MgLaPtGe2 (space group I-4m2)
functional: r²SCAN
bulk modulus: 100 GPa

YHBrI (space group P63mc), at 2 GPa
functional: r2SCAN+rVV10
calculated bandgap energy: 3.42 eV